Calculated properties

Crystal & Symmetry & Method & Result \\
\hline
monoclinic RbPbYTe3 & P2_1/m, No. 11 & r²SCAN+rVV10 & shortest Pb–Te bond length 2.94 Å; shortest Y–Te bond length 3.04 Å; shortest Rb–Te bond length 3.59 Å \\
cubic perovskite rubidium lead fluoride & Pm-3m, No. 221 & r2SCAN & calculated minimum direct band gap with spin-orbit coupling 2.13 eV \\